Si(100)(2×1) with 0.5 ML OH and 0.5 ML H paired on each dimer, with OH confined to one side of the row, O atom (bonded to C and Ti; one of 4 alike) of intact adsorbed Ti(OMe)4, θ = 0.85 nm⁻²; r2SCAN on r2SCAN+rVV10 geometries (remark: the surface is metastable, as it has a lower form; at best metastable, as a reacted form is lower); Bader effective charge of oxygen in the ground state: -1.15 e; q_Bader(O) with the core hole (hole charge included): -0.69 e; change in adsorbate Bader electron population from the ground state to the core-hole state (overestimates electron transfer): 0.08; max–min spread in initial-state O 1s chemical shifts among like atoms: 0.32 eV
bare (0001)-oriented slab of hexagonal La₂O₃, O atom (bonded to H and C, and to La of the surface; donating an H bond to O) of intact adsorbed acetylacetone (enol), θ = 0.83 nm⁻²; r2SCAN on r2SCAN+rVV10 geometries (remark: at best metastable, as a reacted form is lower); Bader effective charge of oxygen in the ground state: -1.25 e
SiO₂(101) (α-cristobalite, single SiOH: 4.9 nm⁻²), surface O atom (bonded to Si, and to Ta of the adsorbate; 0.1 Å above the adsorbate-free surface's top heavy atom) beside the adsorbed product of the step O-Ta(NMe2)4* + H → O-Ta(NMe2)3(NMeCH2)* + H2 (earlier: Ta(NMe2)5 binds at O-H and loses NMe2 as HNMe2), θ = 0.61 nm⁻²; r2SCAN on r2SCAN+rVV10 geometries (remark: the product may have lower forms); Bader effective charge of oxygen in the ground state: -1.47 e; q_Bader(O) with the core hole (hole charge included): -0.86 e
monoclinic HfO₂ (space group P2₁/c, No. 14), Ba_Hf-F_O, charge state -3, at the O site coordinated by 3 Hf at 2.04–2.14 Å; r2SCAN meta-GGA; Bader charge of one O atom 3.0 Å from the defect center: -1.34 e; Bader charge of one O atom 3.1 Å from the defect center: -1.39 e; Bader charge of one O atom 3.3 Å from the defect center: -1.28 e; Bader charge of one Hf atom 3.4 Å from the defect center: 2.64 e; average net Bader charge of 2 oxygen atoms at a distance of 3.8 Å from the defect centre: -1.32 e; Bader charge of one Hf atom 3.9 Å from the defect center: 2.48 e
hydroxylated α-Al₂O₃ (0001) facet with bridge-bonded OH at a surface concentration of 15.3/nm², O atom (in a molecule with no bond to the surface; bonded to C; accepting 2 H bonds from O) of intact adsorbed EtCOOH, θ = 0.73 nm⁻²; r2SCAN on r2SCAN+rVV10 geometries; Bader effective charge of oxygen in the ground state: -1.24 e; q_Bader(O) with the core hole (hole charge included): -0.70 e; change in adsorbate Bader electron population from the ground state to the core-hole state (overestimates electron transfer): 0.09
α-SnO (space group P4/nmm), Y on Sn's site, charge +1, atom: O with 1 Y at 2.21 Å and 3 Sn at 2.21 to 2.26 Å, 2.2 Å from the defect; r2SCAN meta-GGA; ground-state partial charge on oxygen from Bader analysis: -1.35 e; Δq_Bader(O) relative to the pristine bulk: -0.03 e
α-BeO, B_Be-F_O, defect charge of -2; r2SCAN meta-GGA; Bader charge of one O atom 2.7 Å from the defect center: -1.67 e; Bader charge of one O atom 2.8 Å from the defect center: -1.67 e; Bader charge of one O atom 2.9 Å from the defect center: -1.71 e; Bader charge of one O atom 3.0 Å from the defect center: -1.69 e; average net Bader charge of 2 oxygen atoms at a distance of 3.1 Å from the defect centre: -1.72 e; Bader charge of one Be atom 3.4 Å from the defect center: 1.72 e
(2×1)-reconstructed Si₀.₅Ge₀.₅(100) with each dimer atom capped by a single Cl, O atom (bonded to O, and to Si of the surface; O-O 1.51 Å, O-surface Si 1.66 Å) of intact adsorbed O2, θ = 0.82 nm⁻²; r2SCAN on r2SCAN+rVV10 geometries (remark: one random arrangement of the alloy; at best metastable, as a reacted form is lower; a bond of the surface opens); Bader effective charge of oxygen in the ground state: -0.88 e